Computed values

When MgZrIrIn [F-43m] is calculated with GGA-PBEsol, the formation energy is -0.50 eV per atom.

We ran SevenNet-l3i5 (machine-learned potential) on SrCu2Al3 [P6/mmm] and found that its elastic modulus C44 is 33.99 GPa, its Voigt-Reuss-Hill Poisson ratio ν_VRH is 0.323, its longitudinal wave velocity of the polycrystalline aggregate is 4.999 km s⁻¹, its isotropic aggregate VS is 2.559 km s⁻¹ and its Debye temperature (elastic) is 323.6 K.

When Sc4PAs3 [Cmmm] (-3% uniaxial strain along [010]) is calculated with r²SCAN, the mean atomic volume is 19.7 Å³ per atom.

When unstrained BeTe (zinc blende, F-43m) is measured, the band gap is 2.8 eV (300 K, indirect, optical reflection). We ran GGA-PBEsol on BeTe [F-43m] (+0.75% uniaxial strain along [001]) and found that its computed energy band gap is 1.76 eV.

We ran HSE on LaCoO3 [R-3c] and found that its maximum zone-centre phonon frequency ω_max of the modelled cell is 741.2 1/cm.

When Hf2GeN4 [I-42d] ([001] axis strained by +2.4%, remaining dimensions unchanged) is calculated with PET-OMAD-S+D3(BJ) (machine-learned potential), the E_strain is 6.378 meV atom⁻¹ and the axial stress under uniaxial loading (tensile positive) is 6.675 GPa.

We ran HSE on Ga2Al2N3As [Cmm2] (fixed Ga2Al2N3P cell) and found that its computed energy band gap is 0.30 eV.

We ran r²SCAN on Au4Ag [I4/mmm] and found that its formation energy is -0.03 eV per atom.

Experimentally, RuO2 (rutile, P42/mnm) has a highest zone-centre phonon of 716 cm⁻¹ (single crystal, B2g, highest of Raman-active modes only, Raman scattering). We ran GGA-PBEsol on modified-fluorite RuO2 (remark: without LO-TO splitting) and found that its ω_max(Γ) is 625 1/cm.

When CaAu2Ge2 [I4/mmm] is calculated with GGA-PBEsol, the density of electronic states g(E) within roughly 0.2 eV on either side of the Fermi level is 0.300 states/eV per atom.

We ran rev-vdW-DF2 on Ti2MoZn [Fm-3m] (remark: doubtful: it includes the strain energy of another functional's geometry) and found that its formation energy is -0.18 eV per atom.

When Hf3BN2 [Immm] (-2.25% biaxial strain in the (001) plane) is calculated with r2SCAN+rVV10, the density of electronic states g(E) within roughly 0.2 eV on either side of the Fermi level is 0.220 states/eV per atom, the E_strain is 22.16 meV atom⁻¹ and the mean in-plane stress σ∥ (positive = tensile) is -13.33 GPa.

We ran GGA-PBEsol on Sc3S2 [R-3m] (+2.4% [0001] uniaxial strain) and found that its resistivity ρ at 300 K is 86.0 μΩ-cm.

We ran r²SCAN on Cd2AgZn [Pm] (remark: without LO-TO splitting) and found that its ω_max(Γ) is 171 1/cm.

We ran PET-OMAD-S (machine-learned potential) on Hg3ZnSe2Te2 [Amm2] and found that its min. optical phonon freq. at Γ (imag. as negative) is 11.93 1/cm.

We ran vdW-DF-cx on Co3PtN [Pm-3m] ((001) plane strained biaxially by -1%) and found that its density of electronic states g(E) within roughly 0.2 eV on either side of the Fermi level is 1.098 states/eV per atom, its spin polarization ratio near the Fermi energy is -62.07 % and its maximum site-projected spin moment is 1.511 μ_B.

We ran Stillinger-Weber (force field) on CdHg3Se3Te [Cm] and found that its Debye temperature (elastic) is 172.2 K.

When Sr4P2BrI [R-3m] is calculated with r²SCAN, the crystallographic density Dx is 3.853 g cm⁻³, the avg. NN distance rNN is 3.125 Å, the a-axis lattice constant is 4.499 Å, the length of lattice vector c is 45.67 Å and the average of the 6 shortest interatomic distances from the P site is 3.015 Å.

When SnGe3 [R3m] is calculated with optB86b-vdW, the mean atomic volume is 26.8 Å³ per atom.

We ran MS-PBEl on La2NiSi3 [Pmm2] and found that its density of electronic states g(E) within roughly 0.2 eV on either side of the Fermi level is 0.459 states/eV per atom.

We ran PET-OMAD-S (machine-learned potential) on TiTa2Nb2 [C2/m] and found that its bulk modulus K is 148 GPa.

When ScHBrI [P6_3mc] (fixed YHBrI cell) is calculated with DD-PBE0, the computed energy band gap is 3.46 eV.

We ran SG4 on Hf3ZrGeSi [C2] and found that its density of electronic states g(E) within roughly 0.4 eV on either side of the Fermi level is 0.504 states/eV per atom and its enthalpy of mixing ΔH_mix from the I422 end members Hf4GeSi and Zr4GeSi is 1.415 meV atom⁻¹.

We ran MACE-MPA-0 (machine-learned potential) on Na2HOCl [P2_1/m] and found that its mean atomic volume is 15.9 Å³ per atom.

We ran r²SCAN on AuGaTe2 [I-42d] (+1.2% [110] uniaxial strain) (remark: without LO-TO splitting) and found that its ω_max(Γ) is 196 1/cm.

When SnB2TiS6 [R-3] is calculated with HSE, the computed minimum vertical band gap is 1.206 eV.

When LiZrPdAl [F-43m] is calculated with PBEsol+SOC, the electron effective mass is 1.05 m_e.

We ran HSE on YZnPO [P4/nmm] and found that its computed energy band gap is 2.06 eV.

When beta-BeO is calculated with TM, the median photon energy of the optical transitions is 13.91 eV.

We ran DFT-LDA on ScPdAuSn [F-43m] (on the lattice of ScPdCuSn) and found that its density of electronic states g(E) within roughly 0.2 eV on either side of the Fermi level is 0.380 states/eV per atom and its average electron speed at the Fermi level is 6.446 10⁵ m/s.

When PtPd3 [R-3m] is calculated with HSE, the formation energy is -0.02 eV per atom.

We ran rVV10 on TiPtS3Se [P3m1] and found that its bulk modulus K is 45 GPa.